{"compound": "amorphous In-Ga oxide (In:Ga = 1:1)", "system": "O atom (neighbours Ga at 1.83 Å (which has 4 O), In at 2.14 Å (4 O), In at 2.17 Å (6 O); 2.18 Å from the defect) at an O vacancy (charge +2; the missing O was bonded to 1 In and 2 Ga; nearest metals Ga at 2.3 Å, Ga at 2.3 Å, Ga at 2.6 Å, Ga at 2.8 Å and In at 3.1 Å)", "method": "LAK on r2SCAN geometries", "remark": "such values missed their lab check; a learned potential made the glass", "NQCC C_Q for ¹⁷O [MHz]": 3.87, "asymmetry ηQ of the quadrupole coupling tensor": 0.48}
{"compound": "(100)-oriented t-ZrO₂ (P42/nmc) between two molybdenum (110) electrodes shorted together", "system": "8 cation planes thick, clamped to the polar phase's lattice, pseudocubic indices, fourfold axis in the plane along the polar phase's long axis, bcc Mo strained to fit the film, abrupt single-domain model", "method": "HSE06 band edges on the r2SCAN+rVV10 line-up", "remark": "this method missed its lab check", "mean electron SBH of the two contacts [eV]": 1.31, "mean Schottky barrier for holes at the two interfaces [eV]": 4.45}
{"compound": "gaseous SeF", "system": "name: selenium monofluoride", "method": "binary-encounter-Bethe (BEB) theory on Hartree-Fock orbitals with an ωB97M-V threshold", "remark": "not checked against measurements", "ionization rate constant Kiz for Maxwellian electrons at Te = 2 eV [m³/s]": 1.5e-16, "ionization rate constant Kiz for Maxwellian electrons at Te = 3 eV [m³/s]": 1.1e-15, "ionization rate constant Kiz for Maxwellian electrons at Te = 5 eV [m³/s]": 6.7e-15, "ionization rate constant Kiz for Maxwellian electrons at Te = 10 eV [m³/s]": 3.3e-14}
{"compound": "WO(OH)Cl2 adsorbed on Si-terminated tetragonal WSi2(112)", "method": "RPBE//rev-vdW-DF2", "remark": "the same calculation in rev-vdW-DF2 missed its lab check; the surface itself rearranges", "formation energy ΔEf with respect to solid tungsten and gaseous HCl, H₂O and H₂ [eV]": -1.87}
{"compound": "monoclinic zirconia", "system": "H interstitial adjacent to the H interstitial, charge 0, C1 symmetry, local vibrational mode: the highest of 4, mainly a stretch of H-H", "method": "HSE06 at r2SCAN's lattice", "vibrational frequency in the harmonic approximation [cm⁻¹]": 4275}
{"compound": "Si(100)-(2×1):H,OH in which every dimer carries one OH and one H and every OH sits on the same side of the row", "system": "etch step (*Si)2(*SiH)Si(OH) + HF(g) → (*Si)(*SiH)SiF(OH) + *SiH (HF breaking the Si-Si back bond), 1.18 nm² surface cell", "method": "transition-state theory on RPBE//r2SCAN+rVV10", "remark": "r2SCAN+rVV10 missed its lab check on barriers", "log10 of the gas-surface reaction rate per open site in s⁻¹ at 1 Torr and 25 °C, gas phase as the initial state": -21.8, "log10 of the gas-surface reaction rate per open site in s⁻¹ at 1 Torr and 250 °C, gas phase as the initial state": -11.2, "log10 of the gas-surface reaction rate per open site in s⁻¹ at 1 Torr and 600 °C, gas phase as the initial state": -5.4, "log10 of the rate constant (s⁻¹) from the adsorbed state at 25 °C": -17.3, "log10 of the rate constant (s⁻¹) from the adsorbed state at 250 °C": -4.2, "log10 of the rate constant (s⁻¹) from the adsorbed state at 600 °C": 2.8}
{"compound": "Se_P point defect in unsupported 1L black phosphorus", "method": "dielectric-dependent range-separated hybrid r2SCAN", "stable charge state at midgap Fermi level [e]": 0.00, "most positive thermodynamically stable charge [e]": 1, "lower end of the range of stable charges [e]": -1}
{"compound": "In vacancy with 3 added H atoms near the amorphous Al₂O₃/amorphous In₃GaZn₂O₈ interface", "system": "2.3 angstroms inside the In₃GaZn₂O₈ (amorphous) from interface 1", "method": "hybrid DFT (HSE06)", "remark": "one site in one model; a metastable level; the glass itself may hold the carrier; this method missed its lab check", "E(+2/+1) − EV, with EV of amorphous In₃GaZn₂O₈ [eV]": 1.94, "E(+1/0) − EV, with EV of amorphous In₃GaZn₂O₈ [eV]": 0.39}
{"compound": "amorphous InGaZnO4 of low density (5.24 g/cm³)", "system": "O atom (bonded to 4 In; 2.85 Å from the defect) at interstitial H (charge -1; as H on metal; nearest metals Ga at 1.6 Å, Zn at 1.7 Å, In at 3.3 Å, Ga at 3.4 Å and In at 3.4 Å)", "method": "HSE06 on r2SCAN geometries", "remark": "such values missed their lab check; a learned potential made the glass; usually not the lowest form at this charge", "NQCC C_Q for ¹⁷O [MHz]": 2.15}
{"compound": "CuAl2", "space_group": "I4/mcm", "system": "free-standing 0.83 nm diameter [001] nanowire, 18 atoms per repeat, as Al12Cu6", "method": "RPBE on rescaled r2SCAN geometries", "DOS at EF [states/(eV atom)]": 0.369}
{"compound": "Pca2_1 Hf₀.₅Zr₀.₅O₂ (001) slab in vacuum (6 cation layers)", "system": "polar axis c, Hf and Zr in alternate planes, at +1.5% biaxial strain, bare, faces named by its polarization as cut", "method": "r2SCAN+rVV10", "remark": "not checked against measurements; the film left that phase as it relaxed, and what it became depends on the search", "excess stress per surface in the direction of the 5.11 Å cell edge (positive values tensile) [N/m]": -7.50, "half the slab's total excess 2D stress perpendicular to the 5.11 Å lattice vector (tensile positive) [N/m]": -4.78, "excess shear stress abs(σ12) per slab surface (axis 1 along the 5.11 Å lattice vector) [N/m]": 0.06}
{"compound": "3C-silicon carbide", "space_group": "F4̄3m, #216", "system": "Pt at the C position, charge state +2", "method": "HSE06 (partly with r2SCAN force constants) + T-matrix", "remark": "not checked against measurements; the defect's scattering is probably a little low; a weak resonance can come from the cell's size; from a small supercell, whose images affect the defect strongly", "ν_res for phonon scattering [THz]": 2.5}
{"compound": "Nb", "space_group": "Im-3m", "system": "free-standing 0.83 nm diameter [110] nanowire, 14 atoms per repeat", "method": "DFT (r2SCAN)", "fraction of bulk bonds broken in the ideal cut (bond cutoff 3.45 Å) [%]": 37, "proportion of under-coordinated atoms in the unrelaxed, as-cut geometry [%]": 86}
{"compound": "hcp Ru(0001) / B20 PdAl(001) junction", "system": "bottom layer named first, 15:4 surface-cell coincidence, residual strain ≤ 1%, close-packed rows at 7° to those of the preceding crystal", "method": "PBEsol + Landauer transport", "remark": "the same calculation in r2SCAN missed its lab check on sharp joins of pure metals; an idealized interface", "areal resistance [fΩ m²]": 3.79, "electron reflection coefficient R (mean), bottom Ru side incidence [%]": 88.8, "mean R for electrons entering the interface from the upper PdAl [%]": 53.7, "G/A (Landauer) [×10¹⁵ S/m²]": 0.1879}
{"compound": "NH3 adsorbed on Ru(0001) precovered with 1.9 chd per nm²", "system": "1.59 nm² cell, chd: 1,3-cyclohexadiene", "method": "rev-vdW-DF2", "minimum bond length from adsorbed-species nitrogen to surface ruthenium [Å]": 2.21, "longest N–H bond in the adsorbed species [Å]": 1.03}
{"compound": "α-alumina", "system": "O vacancy adjacent to C at the O position, charge -1, spin 1/2, about C1 symmetry, nucleus: Al with 5 O at 1.85 to 1.99 Å, 3.27 Å from the atom with the most spin", "method": "hybrid DFT (HSE06)", "²⁷Al quadrupolar coupling constant [MHz]": 6.15, "asymmetry of the EFG tensor": 0.23, "∫(ρ↑ − ρ↓) dV over the atom's Voronoi cell [electrons]": 0.187, "s-projected spin magnetization within the atom's PAW sphere [electrons]": 0.022, "atomic p spin population ρp (PAW sphere) [electrons]": 0.027, "atomic d spin population ρd (PAW sphere) [electrons]": 0.007}
{"compound": "Ga₂O₃ in the amorphous state", "system": "Ga atom (neighbours O at 1.86, 1.91, 1.92, 1.92 and 2.09 Å; nearest metal Ga at 2.85 Å; 3.89 Å from the defect) at an O vacancy (charge +1; the missing O was bonded to 3 Ga; nearest metals Ga at 1.6 Å, Ga at 2.8 Å, Ga at 2.9 Å, Ga at 3.2 Å and Ga at 3.3 Å)", "method": "DFT (r2SCAN)", "remark": "not checked against measurements; a learned potential made the glass; this method's Ga and In couplings were 30 to 70% too small in two measured radicals; the isotropic part lacks core polarization; this form is never the stable one in HSE06", "Ga-69 isotropic HFCC [MHz]": 29.8, "smallest-magnitude principal component of the ⁶⁹Ga HFC tensor [MHz]": 29.1, "intermediate-magnitude principal component of the gallium-69 hyperfine interaction [MHz]": 29.6, "⁶⁹Ga hyperfine principal value (largest in magnitude) [MHz]": 30.6}
{"compound": "H₃O⁺-assisted cleavage of the Si-O bond in the HSQ model cluster SiH₃-OSiH₃ by aqueous HF", "system": "reactants plus 3 explicit H2O, preformed etchant complex conc. 1 M, associative mechanism, alt. to lowest path found", "method": "LC-ωPBE-D3(BJ)/SMD//B3LYP-D4", "remark": "this method missed its lab check; rough, as a constrained structure stands in for a saddle", "activation free energy at 25 °C (largest rise from the reactants or any earlier minimum) [kJ/mol]": 61.5}
{"compound": "α-quartz SiO2", "space_group": "P3221", "system": "C on Si's site next to interstitial H, charge -1, C1 symmetry", "method": "HSE06 at r2SCAN's lattice", "carbon–hydrogen bond distance in the defect center [Å]": 1.091}
{"compound": "Cs5Hg19", "space_group": "I4/m", "system": "r2SCAN structure", "method": "r2SCAN + SOC + Boltzmann transport with a constant mean free path", "remark": "the same calculation in r2SCAN missed its lab check", "1/(e·abs(mean RH)) at 295 K [×10²² cm⁻³]": 0.211, "Hall mobility per nanometre of carrier mean free path (T = 295 K) [cm2/V·s]": 6.09}
{"compound": "an O vacancy with added N near the interface of amorphous SiO2 on amorphous InGaZnO4 (model 2)", "system": "0.5 Å into the amorphous InGaZnO4 from interface 1", "method": "hybrid DFT (HSE06)", "remark": "one site in one model", "total spin moment in charge state +1 [μ_B]": 0.00, "closest-neighbor bond length of the N atom, to O, charge state +1 [Å]": 1.638, "q_IAO(N), charge state +1 [e]": -0.91}
{"compound": "gaseous WBr6", "method": "PBE0-D3(BJ)", "magnitude of the dipole moment [D]": 0.00, "highest occupied molecular orbital (HOMO) energy [eV]": -8.17, "theoretical frontier orbital energy gap [eV]": 3.10, "ZPVE [kJ/mol]": 13.4, "absolute entropy at 298 K (standard state) [J/(mol K)]": 474, "harmonic wavenumber of the strongest infrared band [cm⁻¹]": 249}
{"compound": "polar dissociation of an isolated C₂F₅COF molecule by electron impact to isomerized CF₂CF₂CFO⁺ and F⁻", "system": "parent molecule: pentafluoropropionyl fluoride", "method": "ωB97M-V//ωB97X-D3(BJ)", "remark": "not checked against measurements", "thermodynamic threshold (T = 0 K) [eV]": 10.73}
{"compound": "2H-WSe2", "space_group": "P63/mmc", "system": "interstitial Si", "method": "r2SCAN+rVV10", "net atomic charge of Si from Bader analysis, defect charge state +2 [e]": 1.07, "net atomic charge of Si from Bader analysis, defect charge state 0 [e]": 1.17, "net atomic charge of Si from Bader analysis, defect charge state -1 [e]": 1.03, "net atomic charge of Si from Bader analysis, defect charge state -2 [e]": 1.20}